Simulation summary

As in place of one Si atom 2.5 Å below the Si-terminated tetragonal WSi2(112) surface | RPBE on rescaled rev-vdW-DF2 geometries (remark: the same calculation in rev-vdW-DF2 missed its lab check on pure metals) | substitution energy (As taken from gaseous AsH3 minus 3/2 H2, Si returned to solid Si) 0.55 eV | segregation energy (from the like site 4.4 Å deep, negative if this site is favored) 0.10 eV
Zr in place of one Ni atom 1.7 Å below the Ni/Si-terminated NiSi(111) surface, axes b < a < c, Zr relaxes off the site | BEEF-vdW on rescaled rev-vdW-DF2 geometries (remark: the same calculation in rev-vdW-DF2 missed its lab check on pure metals; a whole plane shifted sideways, so it may depend on the slab's size; metastable, as a structure with a displaced host atom lies lower) | substitution energy (Zr taken from solid Zr, Ni returned to ferromagnetic solid Ni) 0.53 eV
CoSi(100) slab with one O atom substituted at the Co site 4.3 Å below its Co/Si-terminated surface, off-site relaxation of O | rev-vdW-DF2 (remark: this method missed its lab check on pure metals; the clean slab may be magnetic) | substitution energy (O taken from gaseous H2O minus H2, Co returned to ferromagnetic solid Co) 2.92 eV
Si in place of one Ti atom 5.1 Å below the Si/Ti-terminated Ti5Si3(0001) surface, off-site relaxation of Si | r²SCAN+rVV10 on rescaled rev-vdW-DF2 geometries (remark: the same calculation in rev-vdW-DF2 missed its lab check on pure metals; the slab may have a lower magnetic state) | substitution energy (Si taken from solid Si, Ti returned to solid Ti) 2.50 eV
single Ge-for-Nb substitution 4.1 Å under the terminating Si plane of NbSi2(10-12) | RPBE on rescaled rev-vdW-DF2 geometries (remark: the same calculation in rev-vdW-DF2 missed its lab check on pure metals) | substitution energy (Ge taken from solid Ge, Nb returned to solid Nb) 4.31 eV
single Hf-for-Mo substitution 2.4 Å under the terminating Si plane of Mo3Si(110) | BEEF-vdW on rescaled rev-vdW-DF2 geometries (remark: the same calculation in rev-vdW-DF2 missed its lab check on pure metals) | substitution energy (Hf taken from solid Hf, Mo returned to solid Mo) 0.12 eV | segregation energy (from the like site 4.1 Å deep, negative if this site is favored) 0.20 eV
substitutional As at a lattice site 4.0 Å below the ferromagnetic Ni(111) surface | r²SCAN+rVV10 on rescaled rev-vdW-DF2 geometries (remark: the same calculation in rev-vdW-DF2 missed its lab check on pure metals) | substitution energy (As taken from gaseous AsH3 minus 3/2 H2, Ni returned to ferromagnetic solid Ni) -1.08 eV
N in place of one Ta atom 3.7 Å below the N-terminated ε-TaN(10-11) surface, N relaxes off the site | r²SCAN+rVV10 on rescaled rev-vdW-DF2 geometries (remark: the same calculation in rev-vdW-DF2 missed its lab check on pure metals; metastable, as a structure with a displaced host atom lies over 1 eV lower) | substitution energy (N taken from gaseous NH3 minus 3/2 H2, Ta returned to solid Ta) 7.18 eV
Ni in place of one Si atom in the top plane of the Si-terminated MnP-type RhSi(011) surface, indexed with b < a < c | rev-vdW-DF2 (remark: this method missed its lab check on pure metals) | substitution energy (Ni taken from ferromagnetic solid Ni, Si returned to solid Si) 2.25 eV | segregation energy (from the like site 4.2 Å deep, negative if this site is favored) -0.42 eV
Pt in place of one W atom 1.5 Å below the W(100) surface | rev-vdW-DF2 (remark: this method missed its lab check on pure metals) | substitution energy (Pt taken from solid Pt, W returned to solid W) 0.40 eV | segregation energy (from the like site 4.6 Å deep, negative if this site is favored) -0.34 eV
IrAl(110) slab with one Sn atom substituted at the Ir site 2.3 Å below its Al/Ir-terminated surface | r²SCAN+rVV10 on rescaled rev-vdW-DF2 geometries (remark: the same calculation in rev-vdW-DF2 missed its lab check on pure metals) | substitution energy (Sn taken from solid α-Sn, Ir returned to solid Ir) 3.10 eV | segregation energy (from the like site 4.4 Å deep, negative if this site is favored) -1.22 eV
substitutional O at a site 1.9 Å below the Pd(100) surface, off-site relaxation of O | r²SCAN+rVV10 on rescaled rev-vdW-DF2 geometries (remark: the same calculation in rev-vdW-DF2 missed its lab check on pure metals; metastable, as the impurity lies over 1 eV lower away from the site) | substitution energy (O taken from gaseous H2O minus H2, Pd returned to solid Pd) 3.35 eV | segregation energy (from the like site 3.9 Å deep, negative if this site is favored) 0.04 eV
single P_Ru defect on a site 3.9 Å under the stepped (10-15) surface of Ru | BEEF-vdW on rescaled rev-vdW-DF2 geometries (remark: the same calculation in rev-vdW-DF2 missed its lab check on pure metals) | substitution energy (P taken from gaseous PH3 minus 3/2 H2, Ru returned to solid Ru) 0.32 eV
Al-terminated Al3Ti(110) with one Ti atom replaced by Al at a depth of 1.3 Å | RPBE on rescaled rev-vdW-DF2 geometries (remark: the same calculation in rev-vdW-DF2 missed its lab check on pure metals) | substitution energy (Al taken from solid Al, Ti returned to solid Ti) 1.66 eV | segregation energy (from the like site 4.0 Å deep, negative if this site is favored) 0.03 eV
CoAl(110) slab with one As atom substituted at the Co site 4.1 Å below its Al/Co-terminated surface | RPBE on rescaled rev-vdW-DF2 geometries (remark: the same calculation in rev-vdW-DF2 missed its lab check on pure metals) | substitution energy (As taken from gaseous AsH3 minus 3/2 H2, Co returned to ferromagnetic solid Co) 2.56 eV
substitutional Sn at a site 3.8 Å below the Ir(100) surface | r²SCAN+rVV10 on rescaled rev-vdW-DF2 geometries (remark: the same calculation in rev-vdW-DF2 missed its lab check on pure metals; the real surface reconstructs, unlike this one) | substitution energy (Sn taken from solid α-Sn, Ir returned to solid Ir) 0.53 eV
As substituting for one Ti atom at a depth of 1.0 Å in Si-terminated C54 TiSi2(111), As relaxes to an off-site position, axes chosen so that a < b < c | RPBE on rescaled rev-vdW-DF2 geometries (remark: the same calculation in rev-vdW-DF2 missed its lab check on pure metals; the clean surface is partly reconstructed) | substitution energy (As taken from gaseous AsH3 minus 3/2 H2, Ti returned to solid Ti) 1.53 eV | segregation energy (from the like site 4.7 Å deep, negative if this site is favored) -2.32 eV
Ru-site Rh in amorphous Ru50Ta50, averaged over sites | PBEsol on r²SCAN geometries (remark: not checked against measurements; a learned potential made the glass; only 2 sites gave a value) | substitution energy (against bulk Rh and bulk Ru) -0.45 eV
Cl in place of one Cu atom 3.7 Å below the Cu(110) surface | RPBE on rescaled rev-vdW-DF2 geometries (remark: the same calculation in rev-vdW-DF2 missed its lab check on pure metals) | substitution energy (Cl taken from gaseous HCl minus ½ H2, Cu returned to solid Cu) 2.62 eV
As in place of one Mo atom 3.1 Å below the Si-terminated tetragonal MoSi2(112) surface, As relaxes off the site | BEEF-vdW on rescaled rev-vdW-DF2 geometries (remark: the same calculation in rev-vdW-DF2 missed its lab check on pure metals) | substitution energy (As taken from gaseous AsH3 minus 3/2 H2, Mo returned to solid Mo) 3.46 eV | segregation energy (from the like site 5.0 Å deep, negative if this site is favored) -0.77 eV
single Ni-for-Ta substitution 3.3 Å under the terminating Si plane of TaSi2(10-12) | rev-vdW-DF2 (remark: this method missed its lab check on pure metals) | substitution energy (Ni taken from ferromagnetic solid Ni, Ta returned to solid Ta) 1.70 eV | segregation energy (from the like site 4.2 Å deep, negative if this site is favored) -0.65 eV
Si in place of one Ru atom 4.2 Å below the Al/Ru-terminated RuAl(110) surface | RPBE on rescaled rev-vdW-DF2 geometries (remark: the same calculation in rev-vdW-DF2 missed its lab check on pure metals) | substitution energy (Si taken from solid Si, Ru returned to solid Ru) 0.75 eV
one Zr atom replacing one Si atom 1.5 Å under the Si-terminated (111) face of CoSi2 | r²SCAN+rVV10 on rescaled rev-vdW-DF2 geometries (remark: the same calculation in rev-vdW-DF2 missed its lab check on pure metals; the thin clean slab is slightly more stable with its upper planes slid) | substitution energy (Zr taken from solid Zr, Si returned to solid Si) 0.64 eV | segregation energy (from the like site 6.1 Å deep, negative if this site is favored) -0.11 eV
substitutional Ta atom in the top layer of Ti(0001) | RPBE on rescaled rev-vdW-DF2 geometries (remark: the same calculation in rev-vdW-DF2 missed its lab check on pure metals; magnetic, but relaxed without spin) | substitution energy (Ta taken from solid Ta, Ti returned to solid Ti) 0.41 eV
Ru on Ni's site in amorphous Ni50Zr50, mean over sites | RPBE on r²SCAN geometries (remark: not checked against measurements; a learned potential made the glass; only 2 sites gave a value) | substitution energy (against bulk Ru and bulk Ni) -0.12 eV
NiAl(110) slab with one P atom substituted at the Al site 2.1 Å below its Al/Ni-terminated surface | BEEF-vdW on rescaled rev-vdW-DF2 geometries (remark: the same calculation in rev-vdW-DF2 missed its lab check on pure metals) | substitution energy (P taken from gaseous PH3 minus 3/2 H2, Al returned to solid Al) 0.75 eV | segregation energy (from the like site 4.2 Å deep, negative if this site is favored) -0.32 eV
Mg in place of one Rh atom 1.2 Å below the Rh(110) surface | BEEF-vdW on rescaled rev-vdW-DF2 geometries (remark: the same calculation in rev-vdW-DF2 missed its lab check on pure metals) | substitution energy (Mg taken from solid Mg, Rh returned to solid Rh) -1.09 eV | segregation energy (from the like site 5.2 Å deep, negative if this site is favored) -0.20 eV
Ta-site Si in amorphous Ru37Ta37N26, averaged over sites | PBEsol on r²SCAN geometries (remark: not checked against measurements; a learned potential made the glass; only 2 sites gave a value) | substitution energy (against bulk Si and bulk Ta) 1.45 eV
single Ga_Mo defect on a site 4.0 Å under the stepped (321) surface of Mo | BEEF-vdW on rescaled rev-vdW-DF2 geometries (remark: the same calculation in rev-vdW-DF2 missed its lab check on pure metals) | substitution energy (Ga taken from gaseous GaH3 minus 3/2 H2, Mo returned to solid Mo) -1.38 eV
N in place of one Si atom in the top plane of the Si-terminated ZrSi2(021) surface, axes c < a < b, N relaxes off the site | BEEF-vdW on rescaled rev-vdW-DF2 geometries (remark: the same calculation in rev-vdW-DF2 missed its lab check on pure metals) | substitution energy (N taken from gaseous NH3 minus 3/2 H2, Si returned to solid Si) 0.35 eV | segregation energy (from the like site 5.6 Å deep, negative if this site is favored) -2.08 eV
one Ti atom replacing one Al atom 5.3 Å under the Al-terminated (110) face of Al3Ta | RPBE on rescaled rev-vdW-DF2 geometries (remark: the same calculation in rev-vdW-DF2 missed its lab check on pure metals) | substitution energy (Ti taken from solid Ti, Al returned to solid Al) 0.57 eV
substitutional W at a site 2.3 Å below the Pt(111) surface | BEEF-vdW on rescaled rev-vdW-DF2 geometries (remark: the same calculation in rev-vdW-DF2 missed its lab check on pure metals) | substitution energy (W taken from solid W, Pt returned to solid Pt) -1.91 eV